First-principles data

r²SCAN+U predicts that monoclinic SrMnO3 (C2/m) has an average volume of strontium atoms by Bader partitioning of 16.6 Å^3, an average volume of manganese atoms by Bader partitioning of 6.5 Å^3 and an average volume of oxygen atoms by Bader partitioning of 13.1 Å^3.

r²SCAN+rVV10 gives monoclinic Fr2HgI2Cl2 (P2_1/m) a minimum Hg–Cl interatomic distance of 2.61 Å, a minimum Hg–I interatomic distance of 2.74 Å and a minimum Fr–Cl interatomic distance of 3.50 Å.

r²SCAN gives hexagonal LaMgCu (P-62m) an interband ε2 at 0.5 eV of 106, an interband ε2 at 0.75 eV of 48, an interband ε2 at 1 eV of 37, an interband ε2 at 1.25 eV of 29, an interband ε2 at 1.5 eV of 27 and an interband ε2 at 2 eV of 14.

r²SCAN predicts that orthorhombic Ca2Pt6BP (Pmmn) has a 400–700 nm absorption cross section per volume of a sphere in water in the small-particle limit of 19 μm²/μm³ and a 700–1350 nm absorption cross section per volume of a sphere in water in the small-particle limit of 5.7 μm²/μm³.

r²SCAN+rVV10 predicts that rhombohedral Ba12P6N (R-3) has a formation energy from the elements of -1.0 eV per atom.

r²SCAN+rVV10 predicts that tetragonal Ba2AgS2I2 (I4/mmm) has an interband ε2 at 3 eV of 0.20 and an interband ε2 at 5 eV of 5.1.

r²SCAN+rVV10 gives trigonal NaMgPuCl6 (P-31c) a calculated minimum direct band gap of 1.12 eV and a calculated band gap including spin-orbit coupling of 0.98 eV.

r²SCAN predicts that hexagonal ScNi3Al2 (P6/mmm) has a width of the energy range where the principal components of Re ε differ in sign of 0.00 eV and an average interband contribution to Im(ε) in the 800–2500 nm range of 33.

r²SCAN gives orthorhombic Rb2GdF5 (Pnma) a ⟨q_Bader⟩(Rb) of 0.90 e, a ⟨q_Bader⟩(Gd) of 2.32 e and a ⟨q_Bader⟩(F) of -0.83 e.

r²SCAN gives rhombohedral ordered MgSe0.5S0.5 (R-3m) a non-SOC r2SCAN band gap of 2.65 eV.

r²SCAN predicts that orthorhombic YAg3Ga (Pmmn) has a ρ × λ (worst axis) of 18.2 ×10⁻¹⁶ Ω m².

r²SCAN gives Y4Pd3Ge (Pmm2) a real part of the dielectric constant at a wavelength of 633 nm of -3.1 and an imaginary permittivity ε″ at 633 nm of 14.

r²SCAN+rVV10 predicts that hexagonal Fr3OAt (P6_3/mmc) has an E above hull of 0.0 meV/atom, a density ρ of 6.99 g/cm3 and a ΔHf (incl. SOC) of -1.338 eV per atom.

r²SCAN+rVV10 shifted to the HSE06 gap predicts that monoclinic C4H14Br2N2 (P2_1/c) has a photon energy hν at the 1 per micron onset of direct absorption of 6.30 eV, a calculated absorption onset energy minus bandgap of 0.17 eV, a photon energy hν at the 10 per micron onset of direct absorption of 6.51 eV, an α at 589 nm (direct transitions only) of 0.00 per μm and a photovoltaic efficiency limit of a 0.5 μm film from direct optical transitions of 0.0 %.

r²SCAN predicts that orthorhombic Ga2MoO4(SeO3)2 (Pnma) has a Ga 4s PDOS per atom integrated over occupied states of 0.5, a normalized first moment of the occupied Ga 4s projected density of states about the VBM of -6.12 eV, a Ga 4p PDOS per atom integrated over occupied states of 0.8, a normalized first moment of the occupied Ga 4p projected density of states about the VBM of -4.24 eV, a Mo 4d PDOS per atom integrated over occupied states of 3.4 and a normalized first moment of the occupied Mo 4d projected density of states about the VBM of -3.57 eV.

r²SCAN predicts that Y5Pd2Zn (I4/mcm) has a bulk elastic modulus of 62 GPa.